We ran DD-PBE0 on interstitial H in amorphous In-Ga-Zn oxide (In:Ga:Zn = 2:2:1) (mean over sites) (remark: a learned potential made the glass; not checked against measurements; some of its traps are shallow in r2SCAN, and may ionise in a larger cell) and found that its E_CBM - E(1+/1−) is -0.27 eV and its depth of the ε(+1/-1) transition level below the CBM, after any downhill hop at each charge is -0.27 eV.
When a single W_ad on Si(111) with all top-layer Si atoms singly Cl-terminated is calculated with r²SCAN+rVV10, the distance to the closest Si atom at the energetically most favorable site is 2.38 Å, the z_ad − z_top(clean) at the lowest-energy site is -1.37 Å, the atoms-in-molecules (AIM) charge at the lowest-energy site is 0.32 e and the absolute Hirshfeld spin moment of the adatom at its most stable site is 0.00 Bohr magnetons.